amorphous InGaZnO_x (In/Ga/Zn molar ratio 4/1/1), O atom (bonded to 3 In; 3.34 Å from the defect) at interstitial H (charge -1; as H on metal; nearest metals Zn at 1.7 Å, In at 1.9 Å, In at 3.1 Å, Zn at 3.2 Å and In at 3.2 Å); r2SCAN (remark: such values missed their lab check; a learned potential made the glass; usually not the lowest form at this charge); electric quadrupole coupling constant C_Q of the O-17 nucleus 3.37 MHz; quadrupole asymmetry parameter η 0.53
a-InZnO (In:Zn = 1:5), O atom (bonded to 4 Zn; 3.83 Å from the defect) at an O vacancy (charge +2; the missing O was bonded to 4 Zn; nearest metals Zn at 2.1 Å, Zn at 2.4 Å, Zn at 2.5 Å, Zn at 3.1 Å and Zn at 3.2 Å); r2SCAN (remark: such values missed their lab check; a learned potential made the glass; includes a lasting rearrangement of the glass); electric quadrupole coupling constant C_Q of the O-17 nucleus 1.22 MHz; quadrupole asymmetry parameter η 0.82
amorphous InGaZnO_x (In/Ga/Zn molar ratio 3/1/1), O atom (bonded to 3 In and 1 Ga; 2.68 Å from the defect) at an O vacancy (charge +2; the missing O was bonded to 2 In and 1 Ga; nearest metals Ga at 1.7 Å, In at 2.1 Å, In at 2.3 Å, In at 3.2 Å and Ga at 3.3 Å); HSE06 on r²SCAN geometries (remark: such values missed their lab check; a learned potential made the glass; the sign means little, as η is near 1); electric quadrupole coupling constant C_Q of the O-17 nucleus -3.43 MHz
a-GaZnO (Ga:Zn = 1:2), O atom (bonded to 4 Zn at 1.94 to 2.04 Å), no defects, quench #5; r²SCAN with semicore states (remark: such values missed their lab check; a learned potential made the glass); electric quadrupole coupling constant C_Q of the O-17 nucleus 4.66 MHz
amorphous In-Ga-Zn oxide (In:Ga:Zn = 1:4:1), O atom (bonded to 2 Ga and 1 Zn at 1.85 to 1.87 Å), defect-free, quenched sample 7; LAK on r²SCAN geometries (remark: such values missed their lab check; a learned potential made the glass); electric quadrupole coupling constant C_Q of the O-17 nucleus 3.88 MHz
amorphous InGaZnO_x (In/Ga/Zn molar ratio 5/1/3), O atom (of a hydroxyl; neighbours In at 2.18 Å (which has 5 O), In at 2.20 Å (6 O), Zn at 2.38 Å (5 O); H at 0.998 Å; 1.0 Å from the defect) at interstitial H (charge +1; as a hydroxyl; nearest metals Zn at 2.4 Å, Ga at 2.4 Å, In at 2.4 Å, In at 2.5 Å and Zn at 2.6 Å); LAK on r²SCAN geometries (remark: such values missed their lab check; a learned potential made the glass); electric quadrupole coupling constant C_Q of the O-17 nucleus -4.50 MHz; quadrupole asymmetry parameter η 0.53
amorphous In-Ga oxide (In:Ga = 1:2), O atom (bonded to 2 In and 1 Ga at 1.88 to 2.06 Å), defect-free, quenched sample 3; r²SCAN with semicore states (remark: such values missed their lab check; a learned potential made the glass); electric quadrupole coupling constant C_Q of the O-17 nucleus 5.43 MHz
a-InGaO (In:Ga = 3:1), O atom (bonded to 3 In; 2.39 Å from the defect) at an O vacancy holding one H (charge +1; as H on metal; the missing O was bonded to 3 In and 1 Ga; nearest metals Ga at 2.0 Å, In at 2.1 Å, In at 2.2 Å, In at 2.4 Å and In at 3.6 Å); HSE06 on r²SCAN geometries (remark: such values missed their lab check; a learned potential made the glass); electric quadrupole coupling constant C_Q of the O-17 nucleus 4.51 MHz
a-InGaZnO₄ at a low density of 5.53 g/cm³, O atom (bonded to 2 In and 2 Ga; 3.28 Å from the defect) at an O vacancy with one H 2.6 Å away (charge -1; as H on metal; the missing O was bonded to 2 In and 1 Zn; the metals nearest to the vacant site are In at 1.5 Å, In at 1.9 Å, Zn at 3.3 Å, Zn at 3.4 Å and Zn at 3.5 Å); LAK on r²SCAN geometries (remark: such values missed their lab check; a learned potential made the glass; the structure isn't a minimum in HSE06; metals trap two of the electrons, and in HSE06 such forms are almost never as stable as charge +1); electric quadrupole coupling constant C_Q of the O-17 nucleus 2.20 MHz
amorphous InGaZnO_x (In/Ga/Zn molar ratio 1/2/1), O atom (bonded to 2 Ga and 1 Zn; 3.33 Å from the defect) at interstitial H (charge +1; as a hydroxyl; nearest metals Ga at 2.5 Å, Ga at 2.5 Å, Zn at 2.9 Å, In at 3.0 Å and In at 4.0 Å); HSE06 on r²SCAN geometries (remark: such values missed their lab check; a learned potential made the glass; includes a lasting rearrangement of the glass; the sign means little, as η is near 1); electric quadrupole coupling constant C_Q of the O-17 nucleus -5.08 MHz
amorphous InGaZnO_x (In/Ga/Zn molar ratio 1/1/4), O atom (bonded to 2 In and 1 Ga; 3.15 Å from the defect) at an O vacancy holding one H (charge +1; as H on metal; the missing O was bonded to 1 In and 3 Zn; nearest metals Zn at 1.8 Å, Zn at 1.8 Å, Zn at 2.0 Å, In at 2.4 Å and Ga at 3.6 Å); LAK on r²SCAN geometries (remark: such values missed their lab check; a learned potential made the glass); electric quadrupole coupling constant C_Q of the O-17 nucleus 3.88 MHz
a-GaZnO (Ga:Zn = 5:1), O atom (bonded to 2 Ga and 1 Zn; 2.69 Å from the defect) at an O vacancy holding two H (charge 0; as two H on metals; the missing O was bonded to 2 Ga and 1 Zn; nearest metals Ga at 1.7 Å, Ga at 1.9 Å, Zn at 2.0 Å, Ga at 3.0 Å and Ga at 3.2 Å); r2SCAN (remark: such values missed their lab check; a learned potential made the glass); electric quadrupole coupling constant C_Q of the O-17 nucleus 5.40 MHz; quadrupole asymmetry parameter η 0.28
amorphous InGaZnO_x (In/Ga/Zn molar ratio 2/3/1), O atom (bonded to 2 In and 1 Ga; 3.45 Å from the defect) at interstitial H (charge -1; as a hydroxyl; nearest metals Ga at 2.5 Å, In at 2.7 Å, In at 2.8 Å, In at 3.0 Å and Ga at 3.0 Å); HSE06 on r²SCAN geometries (remark: such values missed their lab check; a learned potential made the glass; it may ionize in a larger cell; metals trap two of the electrons, and in HSE06 such forms are almost never as stable as charge +1); electric quadrupole coupling constant C_Q of the O-17 nucleus 5.72 MHz
Ga₂O₃ in the amorphous state, O atom (bonded to 3 Ga; 2.81 Å from the defect) at interstitial H (charge +1; as a hydroxyl; nearest metals Ga at 2.5 Å, Ga at 2.5 Å, Ga at 2.6 Å, Ga at 2.8 Å and Ga at 2.8 Å); r2SCAN (remark: such values missed their lab check; a learned potential made the glass); electric quadrupole coupling constant C_Q of the O-17 nucleus -4.11 MHz; quadrupole asymmetry parameter η 0.86
a-InGaO (In:Ga = 1:1), O atom (bonded to 1 In and 2 Ga; 3.36 Å from the defect) at an O vacancy holding one H (charge +1; as H on metal; the missing O was bonded to 3 In and 1 Ga; nearest metals In at 2.5 Å, In at 2.5 Å, In at 2.7 Å, Ga at 2.7 Å and In at 3.0 Å); r2SCAN (remark: such values missed their lab check; a learned potential made the glass; includes a lasting rearrangement of the glass); electric quadrupole coupling constant C_Q of the O-17 nucleus 4.72 MHz; quadrupole asymmetry parameter η 0.38
amorphous InGaZnO_x (In/Ga/Zn molar ratio 1/1/2), O atom (bonded to 2 Ga and 1 Zn; 2.49 Å from the defect) at an O vacancy with one H 3.1 Å away (charge -1; as H on metal; the missing O was bonded to 2 Ga and 1 Zn; the metals nearest to the vacant site are In at 1.8 Å, Zn at 2.1 Å, Ga at 2.7 Å, In at 3.0 Å and Ga at 3.1 Å); LAK on r²SCAN geometries (remark: such values missed their lab check; a learned potential made the glass; it may ionize in a larger cell; metals trap two of the electrons, and in HSE06 such forms are almost never as stable as charge +1); electric quadrupole coupling constant C_Q of the O-17 nucleus 5.60 MHz
amorphous InGaZnO_x (In/Ga/Zn molar ratio 3/2/1), O atom (bonded to 2 In and 2 Zn; 2.66 Å from the defect) at an O vacancy holding two H (charge 0; as two H on metals; the missing O was bonded to 2 In, 1 Ga and 1 Zn; nearest metals Zn at 1.7 Å, Ga at 2.0 Å, In at 2.8 Å, In at 2.8 Å and In at 3.2 Å); LAK on r²SCAN geometries (remark: such values missed their lab check; a learned potential made the glass; includes a lasting rearrangement of the glass); electric quadrupole coupling constant C_Q of the O-17 nucleus -2.10 MHz
a-GaZnO (Ga:Zn = 1:5), O atom (bonded to 4 Zn at 1.87 to 2.05 Å), no defects, quench #7; r²SCAN with semicore states (remark: such values missed their lab check; a learned potential made the glass); electric quadrupole coupling constant C_Q of the O-17 nucleus 2.66 MHz
amorphous In-Ga-Zn oxide (In:Ga:Zn = 5:1:6), O atom (bonded to 3 In and 1 Zn at 1.92 to 2.26 Å), defect-free, quenched sample 5; LAK on r²SCAN geometries (remark: such values missed their lab check; a learned potential made the glass); electric quadrupole coupling constant C_Q of the O-17 nucleus 2.34 MHz
amorphous In-Zn oxide (In:Zn = 1:2), O atom (bonded to 2 In and 3 Zn; 2.53 Å from the defect) at interstitial H (charge -1; as H on metal; nearest metals Zn at 1.6 Å, In at 1.9 Å, Zn at 2.1 Å, Zn at 2.6 Å and Zn at 3.2 Å); r2SCAN (remark: such values missed their lab check; a learned potential made the glass; usually not the lowest form at this charge); electric quadrupole coupling constant C_Q of the O-17 nucleus 1.17 MHz; quadrupole asymmetry parameter η 0.59
amorphous Ga-Zn oxide (Ga:Zn = 2:1), O atom (bonded to 2 Ga and 2 Zn; 3.78 Å from the defect) at an O vacancy (charge 0; the missing O was bonded to 2 Ga and 1 Zn; nearest metals Ga at 1.4 Å, Zn at 1.7 Å, Ga at 1.8 Å, Zn at 3.3 Å and Ga at 3.5 Å); r2SCAN (remark: such values missed their lab check; a learned potential made the glass); electric quadrupole coupling constant C_Q of the O-17 nucleus -2.69 MHz; quadrupole asymmetry parameter η 0.75
a-InZnO (In:Zn = 5:1), O atom (bonded to 3 In and 1 Zn; 3.39 Å from the defect) at an O vacancy (charge +2; the missing O was bonded to 3 In; nearest metals In at 2.5 Å, In at 2.6 Å, In at 2.6 Å, In at 3.4 Å and In at 3.4 Å); LAK on r²SCAN geometries (remark: such values missed their lab check; a learned potential made the glass); electric quadrupole coupling constant C_Q of the O-17 nucleus 2.42 MHz
a-GaZnO (Ga:Zn = 1:1), O atom (bonded to 2 Ga and 1 Zn at 1.81 to 1.94 Å), no defects, quench #7; LAK on r²SCAN geometries (remark: such values missed their lab check; a learned potential made the glass); electric quadrupole coupling constant C_Q of the O-17 nucleus 4.87 MHz
a-InGaO (In:Ga = 2:1), O atom (bonded to 1 In and 2 Ga; to 2 In and 2 Ga without the defect; 2.89 Å from the defect) at an O vacancy (charge 0; the missing O was bonded to 2 In and 1 Ga; nearest metals Ga at 1.5 Å, In at 1.9 Å, In at 2.4 Å, In at 3.2 Å and Ga at 3.3 Å); HSE06 on r²SCAN geometries (remark: such values missed their lab check; a learned potential made the glass); electric quadrupole coupling constant C_Q of the O-17 nucleus 3.03 MHz